Calculated properties

MgPd8Sb2 (#71) was studied in DFT-r2SCAN (remark: +3.22 eV on another face), where its adsorption energy of O less that of CO by r2SCAN equals 2.647 eV. Within DFT-r2SCAN, C15 Ir2Y (#227) (slab: large) (remark: +1.84 eV and +1.96 eV on other faces) is found to have an adsorption energy of O less that of CO by r2SCAN of 0.92 eV.